Simulation summary

[DFT-r2SCAN] cubic AuMn3N [Pm-3m, cubic]: elastic modulus c11 = 277 GPa, elastic modulus c12 = 89.9 GPa, elastic modulus c44 = 90.1 GPa